| crystal | space group | case | method | computed band gap [eV] |
|---|---|---|---|---|
| SrCoTeO5 | C2/c | (110) surface, 10.4 Å film | HSE06 | 3.11 |
| W6Mo (100) | #139 | film 7.9 angstroms in thickness | HSE06 | 0.00 |